Calculated properties

| crystal | theory | remark | Gibbs free energy of reaction at 700 K and 1 bar [kJ mol⁻¹] |
|---|---|---|---|
| gas-phase reaction [YMe3]2 → 2 YMe3 | ωB97M-V//PBE0-D3(BJ) | not checked against measurements | 76 |